Simulation summary

r2SCAN predicts that Ti(SeO3)2 (P2_1/c) has a maximum zone-center phonon frequency without the nonanalytic correction of 916 cm^-1, a Raman efficiency of the most intense line between 120 and 400 cm⁻¹ of 92.9 10⁻⁹ per cm and steradian, a total Raman scattering efficiency in the 120–400 cm⁻¹ range (excluding LO modes) of 513.2 10⁻⁹ per cm and steradian and an integrated intensity of the strongest Raman peak between 120 and 400 cm⁻¹ relative to the whole spectrum of 5 %.
r2SCAN predicts that rubidium tantalate (RbTaO3) (R3m) has a maximum zone-center phonon frequency without the nonanalytic correction of 535 cm^-1, a Raman efficiency of the most intense line between 120 and 400 cm⁻¹ of 1984.0 10⁻⁹ per cm and steradian, a total Raman scattering efficiency in the 120–400 cm⁻¹ range (excluding LO modes) of 6342.5 10⁻⁹ per cm and steradian and an integrated intensity of the strongest Raman peak between 120 and 400 cm⁻¹ relative to the whole spectrum of 27 %.
r2SCAN gives Rb2PdO2 (Immm) a maximum zone-center phonon frequency without the nonanalytic correction of 514 cm^-1, a ν (strongest IR line) of 429 cm^-1, a ratio of strongest-line to total infrared intensity (I_max/I_tot) of 68 %, an IR intensity of the strongest mode of 1366 km/mol per formula unit and a ΣI_IR/V (all modes) of 21.22 km/mol per Å³.
r2SCAN+rVV10 predicts that CaCdCl4 (R-3m) has a maximum zone-center phonon frequency without the nonanalytic correction of 302 cm^-1, a Raman shift of the strongest line from 120 to 400 cm⁻¹ of 220 cm^-1, a Raman efficiency of the most intense line between 120 and 400 cm⁻¹ of 145.6 10⁻⁹ per cm and steradian, a total Raman scattering efficiency in the 120–400 cm⁻¹ range (excluding LO modes) of 227.0 10⁻⁹ per cm and steradian and an integrated intensity of the strongest Raman peak between 120 and 400 cm⁻¹ relative to the whole spectrum of 64 %.